1. CdS (Cmc21): GGA-PBEsol mh* (harmonic average over directions) 0.315 m₀; vs experiment: CdS (wurtzite, P63mc): hole mass = 0.8 m_e
2. BaB2ZrO6 (#148), -3% biaxial strain in the (0001) plane, other dimensions held: PW91 (remark: doubtful) mh* (harmonic average over directions) 7.672 m₀